{"compound": "Ba2YS3", "system": "(10-10)-oriented film, about 14 Å thick (on the ordered crystal's own axes), with Ca for the outermost Ba", "method": "BLYP", "density of states N(E) averaged over approximately EF ± 0.2 eV [states/eV per atom]": 0.375}
{"compound": "tetragonal PdCo2Ge2", "space_group": "P4/mbm", "method": "DFT (PBEsol)", "cell volume per atom [Å³/atom]": 12.5}
{"compound": "orthorhombic ZrPdSi", "space_group": "Pnma", "system": "Ge_Si, 1 in 8", "method": "SevenNet-l3i5 (machine-learned potential)", "ΔE_sub [eV]": 0.33}
{"compound": "hexagonal BaAuO2", "space_group": "P63/mmc", "system": "(11-20) surface plane, 8.4 Å film", "method": "r²SCAN+D3(BJ)", "γ_surf [J/m2]": 0.53}
{"compound": "monoclinic CsMgInAs2", "space_group": "C2/m", "method": "DFT (PBEsol)", "remark": "without LO-TO splitting", "top zone-centre optical mode [cm^-1]": 290}
{"compound": "cubic MnGa4", "space_group": "Im-3m", "system": "Pt_Mn, 1 in 8", "method": "r2SCAN meta-GGA", "density of states N(E) averaged over approximately EF ± 0.4 eV [states/eV per atom]": 0.343, "spin polarization near EF [%]": 20.30, "maximum spin magnetic moment on a single atom [μ_B]": 2.197}
{"compound": "TiCoGeSi", "space_group": "Pmn21", "system": "(100) surface, 7.6 Å film", "method": "PBEsol+DMFT", "largest local d moment surviving at long times in the paramagnet [μ_B]": 0.265, "instantaneous d-shell moment (maximum over sites) [μ_B]": 1.639, "quasi-particle mass in units of the bare band mass": 1.321}
{"compound": "monoclinic MgZn2Te3", "space_group": "Cc", "system": "(010) surface plane, 13.2 Å film", "method": "HSE12s", "calculated smallest valence-to-conduction band gap at the same k-point [eV]": 2.832}
{"compound": "Pd2SeTeS2", "space_group": "P1", "method": "r²SCAN+rVV10", "density of states N(E) averaged over approximately EF ± 0.4 eV [states/eV per atom]": 0.202}
{"compound": "β-OsP4", "method": "r2SCAN meta-GGA", "median energy of optical transitions [eV]": 4.613}
{"compound": "cubic Fr2Se", "space_group": "Fm-3m", "system": "(110) surface plane, 14.9 Å film", "method": "GAM", "electron affinity χ [eV]": 2.21}
{"compound": "tetragonal CaIrSn3", "space_group": "I4mm", "method": "DFT-LDA", "remark": "doubtful: it includes the strain energy of another functional's geometry", "E_f [eV per atom]": -0.37}